formula	system	functional	remark	isotropic hfcc a(³¹P) [MHz]	³¹P dipolar HFC A_dip (A∥ = A_iso + 2A_dip) [MHz]
3C-GaP	Si_P, charge 0, spin 1/2, about Cs symmetry, nucleus: P with 4 Ga at 2.34 to 2.37 Å, 3.91 Å from the atom with the most spin	PBEsol on HSE06 geometries	probably depends on the cell's size; sensitive to the k-mesh; the isotropic part lacks core polarization; in a test radical the isotropic part was over 25% off the all-electron value	6.09	9.12